First-principles data

Within r²SCAN, the (10-3) surface of Ag$_3$MgLi in P2$_1$/m, no. 11 is found to have a work function Φ of 3.93 eV.

Within r²SCAN, the (001) surface of Ga$_8$Rh$_3$Y$_3$ in Immm, no. 71 is found to have a work function Φ of 3.99 eV.

A (321) slab of Nb6ReAu in Pm-3 was studied in r²SCAN, where its work function Φ equals 3.86 eV.

The (111) surface of Ti4TaAl3 in I4/mcm was studied in r²SCAN, where its work function Φ equals 4.08 eV.

Within r²SCAN, the (100) surface of PdAsS in P2$_1$3, no. 198 is found to have a work function Φ of 5.11 eV.

Within r²SCAN, the (311) surface of Rh$_6$La$_2$P in Fm-3m, no. 225 is found to have a work function Φ of 3.73 eV.

The (001) surface of GaSb$_2$Te in P4/mmm, no. 123 was studied in r²SCAN+rVV10, where its work function Φ equals 4.52 eV.

The (210) surface of scandium monosilicide (ScSi) in Pnma, no. 62 was studied in r²SCAN, where its work function Φ equals 4.14 eV.

Within r²SCAN, the (10-1) surface of Co3Pb5Si in C2/m is found to have a work function Φ of 4.05 eV.

Within r²SCAN, the (131) surface of Ir$_3$Lu$_2$B$_6$ in Cmmm, no. 65 is found to have a work function Φ of 4.26 eV.

Within r²SCAN, the (01-12) surface of molybdenum triboride (MoB$_3$) in R-3m, no. 166 is found to have a work function Φ of 5.37 eV.

The (10-12) surface of IrMn$_3$Nb$_2$ in P6$_3$/mmc, no. 194 was studied in r²SCAN, where its work function Φ equals 4.09 eV.

The (101) surface of RuNiSc in Imma, no. 74 (treated as non-magnetic) was studied in r²SCAN, where its work function Φ equals 3.04 eV.

The (112) surface of UTi3Tc4 in Pmmm was studied in r²SCAN, where its work function Φ equals 4.20 eV.

The (31-1) surface of Hf2Ti2N3 in C2/m was studied in r²SCAN, where its work function Φ equals 2.97 eV.

Within r²SCAN+rVV10, the (01-15) surface of ZrHf$_2$N$_2$ in R-3m, no. 166 is found to have a work function Φ of 3.39 eV.